GGA-PBEsol predicts that the perovskite modification of SrTiO₃ (coherent (111) epilayer on SrMoO₃ substrate, SG Cc) (remark: not checked against measurements; functionals give different space groups) has an elastic strain energy relative to the stress-free state of 25.1 meV per formula unit, a ½(σ11 + σ22) in the film plane (positive when tensile) of 4.5 GPa and a biaxial strain ε (ε > 0 for tension) of 1.50 %.

r2SCAN+rVV10 predicts that TiO₂ in the rutile structure ((001) epilayer at 50% of the pseudomorphic strain on MoO₂, SG I4̄) (remark: not checked against measurements) has an elastic strain energy relative to the stress-free state of 52.6 meV per formula unit, a ½(σ11 + σ22) in the film plane (positive when tensile) of 8.3 GPa and a biaxial strain ε (ε > 0 for tension) of 2.88 %.

GGA-PBEsol gives perovskite SrHfO3 ((001) film at +3% biaxial strain, space group Pnma) (remark: not checked against measurements) an elastic strain energy relative to the stress-free state of 120.8 meV per formula unit and a ½(σ11 + σ22) in the film plane (positive when tensile) of 9.4 GPa.

r2SCAN+rVV10 predicts that rutile TiO2 ((001) film at 0% biaxial strain, space group P42/mnm) (remark: not checked against measurements) has an elastic strain energy relative to the stress-free state of 0.0 meV per formula unit and a ½(σ11 + σ22) in the film plane (positive when tensile) of 0.0 GPa.

DFT-LDA predicts that a rutile cell of 8 TiO₂ formula units with 2 Ti replaced with Al and 1 O atom removed (epitaxial (001) film at a biaxial strain of +1%, most stable of the arrangements tested, Cm phase) (remark: not checked against measurements) has an elastic strain energy relative to the stress-free state of 6.0 meV per formula unit and a ½(σ11 + σ22) in the film plane (positive when tensile) of 3.1 GPa.

r2SCAN+rVV10 gives TiO₂ in the rutile structure ((001) epilayer at 50% of the pseudomorphic strain on RuO₂, SG P42/mnm) (remark: not checked against measurements) an elastic strain energy relative to the stress-free state of 12.6 meV per formula unit, a ½(σ11 + σ22) in the film plane (positive when tensile) of -5.3 GPa and a biaxial strain ε (ε > 0 for tension) of -1.29 %.

DFT-LDA predicts that the rock-salt phase of MgO (I4/mmm film, (001) orientation, epitaxially clamped to NbN) (remark: not checked against measurements) has an elastic strain energy relative to the stress-free state of 77.7 meV per formula unit, a ½(σ11 + σ22) in the film plane (positive when tensile) of 13.0 GPa and a biaxial strain ε (ε > 0 for tension) of 4.72 %.

DFT-LDA predicts that the Ruddlesden-Popper form of Ba₃Ti₂O₇ (coherently strained (001) film, biaxial ε∥ = -2%, I4/mmm symmetry) (remark: not checked against measurements) has an elastic strain energy relative to the stress-free state of 123.0 meV per formula unit and a ½(σ11 + σ22) in the film plane (positive when tensile) of -6.6 GPa.

r2SCAN+rVV10 gives NaCl-type MgO with 4 Be substituted for Mg per 16 formula units (single quasi-random structure, (001) layer under -2% equibiaxial strain, sp. gr. P1) (remark: not checked against measurements) an elastic strain energy relative to the stress-free state of 13.3 meV per formula unit and a ½(σ11 + σ22) in the film plane (positive when tensile) of -6.1 GPa.

GGA-PBEsol gives a rutile cell of 8 TiO₂ formula units in which 1 Al and 1 Ta occupy Ti sites ((101) epilayer commensurately strained on RuO₂, most stable atomic arrangement identified, sp. gr. P1) (remark: not checked against measurements; for one orientation of the dopants) an elastic strain energy relative to the stress-free state of 18.0 meV per formula unit, a ½(σ11 + σ22) in the film plane (positive when tensile) of -5.4 GPa, an in-plane strain imposed via the basal lattice parameter (positive = tensile) of -2.75 % and a c-parameter misfit strain imposed on the film plane (+ tensile, − compressive) of 4.90 %.

GGA-PBEsol predicts that the perovskite modification of SrTiO₃ (I4cm film, (001) orientation, epitaxially clamped to LaNiO₃) (remark: not checked against measurements) has an elastic strain energy relative to the stress-free state of 53.3 meV per formula unit, a ½(σ11 + σ22) in the film plane (positive when tensile) of -6.6 GPa and a biaxial strain ε (ε > 0 for tension) of -2.50 %.

r2SCAN+rVV10 predicts that the perovskite modification of SrSnO₃ (coherently strained (001) film, biaxial ε∥ = -2%, P21/m symmetry) (remark: not checked against measurements) has an elastic strain energy relative to the stress-free state of 47.3 meV per formula unit and a ½(σ11 + σ22) in the film plane (positive when tensile) of -5.6 GPa.

r2SCAN+rVV10 predicts that a rutile cell of 8 TiO₂ formula units with 2 Ti replaced with Al and 1 O atom removed (lowest arrangement found, (101) film strained 50% of the way to the lattice of IrO2, space group P1) (remark: not checked against measurements) has an elastic strain energy relative to the stress-free state of 0.8 meV per formula unit, a ½(σ11 + σ22) in the film plane (positive when tensile) of 0.1 GPa, an in-plane strain imposed via the basal lattice parameter (positive = tensile) of -0.66 % and a c-parameter misfit strain imposed on the film plane (+ tensile, − compressive) of 3.51 %.

r2SCAN+rVV10 predicts that rutile TiO₂ with 1 Ti replaced by Al and 1 O by F in a supercell of 8 formula units (epitaxial (110) film at a biaxial strain of -2%, most stable of the arrangements tested, Cm phase) (remark: not checked against measurements) has an elastic strain energy relative to the stress-free state of 46.6 meV per formula unit and a ½(σ11 + σ22) in the film plane (positive when tensile) of -12.5 GPa.

DFT-LDA gives Ba-doped SrTiO₃ perovskite (1 Ba replacing Sr per 4 f.u.) ((001) film clamped to the lattice of SrMoO3, space group Pm) (remark: not checked against measurements; for one orientation of the dopants) an elastic strain energy relative to the stress-free state of 10.3 meV per formula unit, a ½(σ11 + σ22) in the film plane (positive when tensile) of 2.7 GPa and a biaxial strain ε (ε > 0 for tension) of 1.03 %.

GGA-PBEsol predicts that the rock-salt phase of MgO (I4/mmm film, (001) orientation, epitaxially clamped to VN) (remark: not checked against measurements) has an elastic strain energy relative to the stress-free state of 46.7 meV per formula unit, a ½(σ11 + σ22) in the film plane (positive when tensile) of -13.3 GPa and a biaxial strain ε (ε > 0 for tension) of -3.24 %.